Simulation summary

Q: What does r2SCAN on HSE06 geometries give for cobalt substituting for germanium in tetragonal germanium oxide (charge -2, spin 3/2, about D2h symmetry, nucleus: Co with 6 O at 2.01 Å, part of the defect and with the most spin) (remark: not checked against measurements)?
A: The quadrupole coupling eQVzz/h of ⁵⁹Co is -130 MHz.